Computed values

r2SCAN+rVV10 predicts that the silver(001)–vanadium carbide (001) interface has an interfacial work of separation of 1.67 J/m², a work of adhesion W_ad (at most 2γ_metal) of 1.67 J/m², a Young contact angle θ_Y of 73 deg and a metal–substrate distance of 2.36 Å. r2SCAN+rVV10 gives the indium(101)–zinc tungstate (010) interface (remark: this method failed a lab check: a work of adhesion's change between two substrates) an interfacial work of separation of 0.49 J/m², a work of adhesion W_ad (at most 2γ_metal) of 0.49 J/m² and a Young contact angle θ_Y of 93 deg. r2SCAN+rVV10 predicts that a zirconia(100) (P42/nmc)/tin monoxide (001) (P4/nmm) stack has an interfacial work of separation of 0.43 J/m², a d_min (film–substrate) of 3.24 Å and a dipole potential step across the interface of 0.07 eV. r2SCAN+rVV10 predicts that a sodium pentasulfide (110) (Pnma)/molybdenum disulfide (0001) (R3m) stack has an interfacial work of separation of 0.22 J/m², a d_min (film–substrate) of 2.90 Å and a dipole potential step across the interface of -0.49 eV. r2SCAN+rVV10 gives P6/mmm NbB2(10-11) on P63mc CdSe(0001)A (remark: this method failed a lab check: work of separation) an interfacial work of separation of 0.83 J/m². r2SCAN+rVV10 gives a scandium phosphate (110) (I41/amd)/yttrium disilicate (110) (C2/m) stack an interfacial work of separation of 0.80 J/m², a d_min (film–substrate) of 2.05 Å and a dipole potential step across the interface of 0.76 eV. r2SCAN+rVV10 predicts that a gallium nitride (10-10) (P63mc)/magnesium ditelluride (100) (Pa-3) stack has an interfacial work of separation of 1.23 J/m², a d_min (film–substrate) of 2.07 Å and a dipole potential step across the interface of -0.76 eV. r2SCAN+rVV10 gives a magnesium sulfide (100) (Fm-3m)/AlGaN2(100) (Pmc21) [wurtzite (11-20)] stack an interfacial work of separation of 2.47 J/m², a d_min (film–substrate) of 2.07 Å and a dipole potential step across the interface of -0.70 eV.